Computed values

formula, symmetry, method, width of hyperbolic range [eV], mean interband ε2 from 800 to 2500 nm
tin antimonide Sn2Sb, "I4/mmm, No. 139", r2SCAN+rVV10, 0.00, 64
Ba2AgZn3In4 intermetallic, "P-4m2, No. 115", DFT-r2SCAN, 0.00, 28